Crystal	Symmetry	System	Theory	Remark	Result	measured
CuGaSeTe	I2₁2₁2₁, orthorhombic	+2.4% isotropic strain within the (100) plane	PET-OMat-S+D3(BJ) (machine-learned potential)	-	ΔE vs. the undeformed cell 5.297 meV atom⁻¹; mean in-plane stress σ∥ (positive = tensile) 1.460 GPa	-
Al4N3P	Cm	+1.5% shear strain between [010] and [100]	PBEsol	-	lowest ω_opt(Γ) (< 0 if imaginary) 140.6 cm⁻¹	-
Cs2Li4Br5Cl	I-42m	+1.2% shear strain between [100] and [001]	r2SCAN	without LO-TO splitting	highest optical phonon frequency at Γ 375 cm⁻¹	-
Ba₄AsBr₄Cl	Immm, orthorhombic	-	optB86b-vdW	doubtful	hole effective mass mh* harmonically averaged over directions 0.857 m_e	-
BaCaOSe	P6₃mc, hexagonal	-	LC-ωPBE	-	calculated direct band gap 8.674 eV; Hill shear modulus 19.99 GPa; E_VRH 52.65 GPa; C11 71.55 GPa; C12 35.66 GPa; C13 37.72 GPa	-
Pt₇Ni₂	P3̄1m, trigonal	at a pressure of 7.5 GPa	LDA	-	mean density of states in a window of roughly ±0.2 eV centred on EF 1.670 states/eV per atom; spin polarization near EF -36.59 %; max. atomic spin moment ms 0.796 Bohr magnetons	-
chalcopyrite CuAlS₂	-	-	r2SCAN	-	lattice parameter a 5.295 Å; lattice parameter c 10.48 Å; ρ 3.497 g/cm^3; nearest-neighbor distance averaged over all atoms 2.274 Å; shortest bond length from Cu to its first coordination sphere 2.306 Å; first-shell Cu bond distance (max.) 2.306 Å	a = 5.323, c = 10.44 Å (chalcopyrite, 298 K), density 3.47 g/cm³ (chalcopyrite)
Ta₂ZrN₃	P6₃/mmc, hexagonal	-	r2SCAN	-	ΔHf -1.18 eV per atom	-
CoNi	Pm3̄m, cubic	-	r2SCAN	-	ρ 8.915 g/cm^3; nearest-neighbor distance averaged over all atoms 2.423 Å; lattice parameter a 2.798 Å; average distance from the Ni site to its 8 nearest neighbors 2.423 Å	-
Ga₅P₂Sb₃	I4̄m2, tetragonal	-	HSEsol	-	electron effective mass m* 0.09 m_e	-
Li₂LuBiTe₄	P2/m, monoclinic	-	MS2	-	calculated energy gap 1.31 eV	-
HfTiSe₄	C2/c, monoclinic	-	rVV10	-	cell volume per atom 24.2 A^3/atom	-